When demicheleite-(Cl) (BiSCl) is calculated with r2SCAN+D3, the total magnetic moment per atom is 0.00 μB per atom.
When Li3SbS3 in R3c is calculated with HSE, the calculated energy gap is 3.30 eV.
We ran r²SCAN on GaNaH4 in I-4 and found that its total magnetic moment per atom is 0.00 μB per atom.
We ran r²SCAN on BeFeMgH6 in I-4 and found that its ΔE_f is -0.07 eV per atom.
We ran HSEsol on Al2Se3 in Pca21 and found that its total magnetic moment per atom is 0.00 μB per atom.
We ran r2SCAN+U on FeAgOF2 in Ima2 and found that its highest magnetic moment on any atom is 3.85 μB, its magnetization is 0.00 T and its min(E_non-FM) − E_FM is -223 meV per magnetic atom.
We ran r²SCAN on La7As8 in R-3 and found that its ΔE_f is -1.54 eV per atom.
When SnCuF6 in P-1 (element: Li) is calculated with r²SCAN, the average Li binding energy at interstitial sites is 2.90 eV per atom, the V_avg for Li intercalation is 2.90 V, the relative volume change on filling with lithium is 11.3 %, the number of Li atoms inserted per formula unit is 1 and the energy above the convex hull of competing phases when fully loaded with lithium is 117 meV per atom.
When MoGaO3 in R-3 is calculated with r²SCAN, the volume per atom is 10.5 A^3/atom.
When Mn2Co2N in P4/mmm is calculated with r²SCAN, the modulus of rigidity is 77.9 GPa and the E is 195 GPa.
We ran r2SCAN+U on SrCoAsO5H in P212121 and found that its volume per atom is 11.8 A^3/atom.
We ran PBEsol, harmonic on Li4BaTe3 in P4/mmm (element: Ba) and found that its minimum PBEsol ω_opt at Γ (< 0 if imaginary) is 49 cm-1, its PBEsol maximum zone-center phonon frequency without the nonanalytic term is 387 cm-1, its lowest cell-doubling zone-boundary phonon frequency from PBEsol (imaginary frequencies given as negative) is 25 cm-1, its most negative phonon frequency (PBEsol, 0 if no imaginary modes) is 0 cm-1, its maximum phonon frequency (PBEsol) is 407 cm-1 and its average phonon frequency (PBEsol) is 188 cm-1.
When Ti4KC3O2 in R-3m is calculated with r²SCAN, the total magnetic moment per atom is 0.00 μB per atom.
When ZnBeLi4Ge2 in P-6m2 is calculated with r²SCAN, the bulk modulus B_0 is 49 GPa.
When CuRb5P2 in R-3m is calculated with r2SCAN+rVV10, the total magnetic moment per atom is 0.00 μB per atom.
We ran r2SCAN+rVV10 on LiCaBi in P63mc and found that its total magnetic moment per atom is 0.00 μB per atom.
We ran r2SCAN (on a learned potential's structures, which DFT didn't relax again where its forces were small, with any size correction from that potential's own relaxations) on WTiC2 in P63/mmc (ion: Cu, by: interstitial, directions: 1) and found that its migration energy of interstitial copper is 1.84 eV.
We ran the RPA on formation and cohesion (on PBEsol's orbitals) on full-Heusler AlTiRu2 and found that its E_coh (RPA) is 5.88 eV per atom.
We ran r²SCAN on SnAlTi6H2 in Fm-3m and found that its density ρ is 5.18 g/cm^3, its cohesive energy is 4.37 eV per atom and its density of states at the Fermi energy is 0.964 per eV per atom.
We ran GGA-PBE on AlPt4Sc3 in P63/mmc and found that its density ρ is 10.10 g/cm^3, its decomposition energy ΔE_d (compound minus competing phases) is 266 meV per atom, its cohesive energy is 5.65 eV per atom and its density of states at the Fermi energy is 0.76 per eV per atom.
When Lu2Ge2O7 in P41212 is calculated with HSE, the calculated energy gap is 5.65 eV.
We ran r2SCAN+rVV10 on H6O2LiAl3F12 in R-3m and found that its calculated energy gap is 8.19 eV.
We ran r²SCAN on TcZnCu2O6 in P-1 and found that its highest magnetic moment on any atom is 0.55 μB, its magnetization is 0.10 T, its absolute DOS spin polarization at E_F is 100 % and its min(E_non-FM) − E_FM is 12 meV per magnetic atom.
When MgK2SbI in P4/nmm is calculated with optB86b-vdW, the total magnetic moment per atom is 0.00 μB per atom.
We ran r²SCAN on MnFeN2 in F-43m and found that its volume per atom is 10.8 A^3/atom.
When ZrBa2O4 in P4/mmm is calculated with r2SCAN+rVV10, the ΔE_f is -3.43 eV per atom.
When GaNa3H6 in Cc is calculated with r²SCAN, the density ρ is 1.72 g/cm^3, the decomposition energy ΔE_d (compound minus competing phases) is 25 meV per atom and the cohesive energy is 2.20 eV per atom.
When Ni2F5 in C2/c is calculated with GGA-PBE, the volume per atom is 11.7 A^3/atom.
We ran r²SCAN on NbSiAs in P4/nmm and found that its density ρ is 6.69 g/cm^3, its decomposition energy ΔE_d (compound minus competing phases) is -73 meV per atom, its cohesive energy is 5.30 eV per atom and its density of states at the Fermi energy is 0.18 per eV per atom.
When PuLuO4 in P4/mmm is calculated with r²SCAN, the density ρ is 11.00 g/cm^3 and the cohesive energy is 6.61 eV per atom.
When Ga3MnLa in I4mm is calculated with r²SCAN, the calculated energy gap is 0.00 eV.
When HfNiB2 in Pnma is calculated with r²SCAN, the volume per atom is 10.2 A^3/atom.